DFT results

formula, symmetry, system, experimental value, functional, remark, static relative permittivity
MgBeCd₂Te₄, P3m1, -, -, GGA-PBEsol, doubtful, 10.0
wolframite-type MgWO4, P2/c, +1.5% uniaxial strain along [100], "unstrained MgWO4 (P2/c): static permittivity = 18 (298 K, eps11 component, 5-500 kHz)", GGA-PBEsol, -, 13.6
Na₅NpO₆, C2/m, +2.25% biaxial strain parallel to (100), -, GGA-PBEsol, -, 14.7
CsMg₄SbAs₂, P4/mmm, -, -, GGA-PBEsol, doubtful, 14.6
InF₃, R-3c, +0.75% biaxial strain parallel to (0001), -, GGA-PBEsol, -, 6.2
cubic Na₃SbSe₄, I-43m, -, -, GGA-PBEsol, doubtful, 15.1
Fr₂PdH₄, I4/mmm, -, -, GGA-PBEsol, -, 6.6
Na₂YLaO₄, P2/m, -, -, GGA-PBEsol, -, 18.3